Computed values

At the r²SCAN level, the (100) Ru2Si surface (Pnma) (thickness t = 5.2 Å) shows a work function of 4.35 eV. According to rev-vdW-DF2, an ultrathin sheet of CuSnS2 (P4mm) (1 ML) (remark: doubtful) has a work function of 5.43 eV.